With HSE06 hybrid DFT, we obtain for a (110) film of IrMoTaTi (~9 Å thick, outermost Ir replaced by Co) an electronic density of states near the Fermi level (within about 0.2 eV) of 0.476 states/eV per atom.
With HSE06 hybrid DFT, we obtain for the InAu2Sr (10-10) surface [#194] (film thickness 12.4 Å) an electronic density of states near the Fermi level (within about 0.2 eV) of 0.394 states/eV per atom.
Experimentally, Fe0.6Ni0.4 (alloy, Fm-3m) has an ordered moment of 2.44 μB (polycrystal, for Fe, 298 K, disordered, neutron scattering). With HSE06 hybrid DFT, we obtain for Ni2Fe3 [#53] (remark: doubtful: the cells may be in different spin or electronic states, so their differences needn't come from the stated change) an electronic density of states near the Fermi level (within about 0.2 eV) of 0.373 states/eV per atom, a spin polarization around the Fermi energy of -45.33 % and a highest spin moment of any atom of 3.116 Bohr magnetons.
With r2SCAN meta-GGA, we obtain for a (110) film of FeSi (about 14 Å thick, with Os for the outermost Fe) an electronic density of states near the Fermi level (within about 0.2 eV) of 0.303 states/eV per atom.
With DFT (PBEsol), we obtain for a (100) film of PdAuAg (about 9 Å thick (on the ordered crystal's own axes), with Cu for the outermost Ag) an electronic density of states near the Fermi level (within about 0.2 eV) of 0.387 states/eV per atom.
With r²SCAN+SOC, we obtain for the Sn6PdBa2 (10-10) surface [#164] (film thickness 5.9 Å) an electronic density of states near the Fermi level (within about 0.2 eV) of 0.400 states/eV per atom.
With HSE06 hybrid DFT, we obtain for the (10-10) surface of Ba2Mg6Sn3 [P-62m] (22.7 Å film) an electronic density of states near the Fermi level (within about 0.2 eV) of 0.280 states/eV per atom.
With HSE06 hybrid DFT, we obtain for Ni2Sr2As2N [#12] an electronic density of states near the Fermi level (within about 0.2 eV) of 0.411 states/eV per atom.
With DFT-LDA, we obtain for the Cr2Ti2CN3 (11-20) surface [#166] (film thickness 5.9 Å) an electronic density of states near the Fermi level (within about 0.2 eV) of 0.687 states/eV per atom and a highest spin moment of any atom of 0.001 Bohr magnetons.
Calculations on the VHf2C3 (10-10) surface [#164] (film thickness 5.5 Å) with HSE06 hybrid DFT yield an electronic density of states near the Fermi level (within about 0.2 eV) of 0.149 states/eV per atom.
Calculations on the Al3U (111) surface [#221] (film thickness 9.7 Å) with LDA (VWN) (remark: not the ground state) yield an electronic density of states near the Fermi level (within about 0.2 eV) of 1.886 states/eV per atom, a spin polarization around the Fermi energy of 52.51 % and a highest spin moment of any atom of 2.043 Bohr magnetons.
Calculations on Ru2HfSi2 [#139] with WC yield an electronic density of states near the Fermi level (within about 0.2 eV) of 0.348 states/eV per atom.
Calculations on TiTa2NbC4 [I-4m2] with HSE12s yield an electronic density of states near the Fermi level (within about 0.2 eV) of 0.272 states/eV per atom.
Calculations on the LaBaTe2 (10-10) surface [#166] (film thickness 5.4 Å) with r2SCAN meta-GGA yield an electronic density of states near the Fermi level (within about 0.2 eV) of 0.682 states/eV per atom.
Calculations on Pd4RuSc5 [#123] with HSE03 yield an electronic density of states near the Fermi level (within about 0.2 eV) of 0.442 states/eV per atom.
With DFT-LDA, we obtain for a (010) film of CrMo (thickness ≈ 11 Å, indexed as {110} in the underlying cubic cell, Ta substituted for the outermost Cr) an electronic density of states near the Fermi level (within about 0.2 eV) of 0.878 states/eV per atom.
With mBEEF, we obtain for the Al2Ni2Co (001) surface [#139] (film thickness 21.5 Å) an electronic density of states near the Fermi level (within about 0.2 eV) of 0.550 states/eV per atom.
Calculations on AlCo2Ti2 [#127] with r2SCAN meta-GGA yield an electronic density of states near the Fermi level (within about 0.2 eV) of 0.773 states/eV per atom.
With mBEEF, we obtain for the Al3CuAg (110) surface [#107] (film thickness 7.9 Å) an electronic density of states near the Fermi level (within about 0.2 eV) of 0.431 states/eV per atom.
Calculations on Mg4IrPtSi2 [P-6m2] with DFT-LDA yield an electronic density of states near the Fermi level (within about 0.2 eV) of 0.156 states/eV per atom.
Calculations on a (110) film of Rh8W (thickness ≈ 11 Å, indexed as {100} in the underlying cubic cell, Pt substituted for the outermost Rh) with HSE06 hybrid DFT yield an electronic density of states near the Fermi level (within about 0.2 eV) of 0.540 states/eV per atom.
Calculations on the PtRu (11-20) surface [#187] (film thickness 5.5 Å) with r2SCAN meta-GGA yield an electronic density of states near the Fermi level (within about 0.2 eV) of 1.520 states/eV per atom.
Calculations on a (001) film of Ag8Cu (about 11 Å thick ({311} on the underlying cubic axes), with Au for the outermost Ag) with DFT (PBEsol) yield an electronic density of states near the Fermi level (within about 0.2 eV) of 0.278 states/eV per atom.
With HSE06 hybrid DFT, we obtain for the Ga2Ir2Ta2Zr (10-11) surface [#166] (film thickness 11.1 Å) an electronic density of states near the Fermi level (within about 0.2 eV) of 0.530 states/eV per atom.
With r2SCAN meta-GGA, we obtain for the In3TiZr4 (100) surface [#139] (film thickness 6.5 Å) an electronic density of states near the Fermi level (within about 0.2 eV) of 1.263 states/eV per atom.
Calculations on the NbTi5 (010) surface [#38] (film thickness 9.8 Å) with r²SCAN+SOC yield an electronic density of states near the Fermi level (within about 0.2 eV) of 1.267 states/eV per atom.
With HISS+SOC, we obtain for a (10-10) film of Nb2RuAl3 (about 13 Å thick (on the ordered crystal's own axes)) an electronic density of states near the Fermi level (within about 0.2 eV) of 0.451 states/eV per atom.
With r2SCAN meta-GGA, we obtain for the Pd2LaSbP (100) surface [#129] (film thickness 8.9 Å) an electronic density of states near the Fermi level (within about 0.2 eV) of 0.488 states/eV per atom.
With r²SCAN-L, we obtain for In2Ba3Ge4 [#12] an electronic density of states near the Fermi level (within about 0.2 eV) of 0.108 states/eV per atom.
Calculations on the Ag2SrGeSi (100) surface [#107] (film thickness 6.6 Å) with r²SCAN+rVV10 yield an electronic density of states near the Fermi level (within about 0.2 eV) of 0.370 states/eV per atom.
Calculations on the Cu5Rh2 (100) surface [#15] (film thickness 11.4 Å) with HSEsol yield an electronic density of states near the Fermi level (within about 0.2 eV) of 0.432 states/eV per atom.
With OFR2, we obtain for the MoBa2O4 (001) surface [#139] (film thickness 20.2 Å) an electronic density of states near the Fermi level (within about 0.2 eV) of 0.468 states/eV per atom.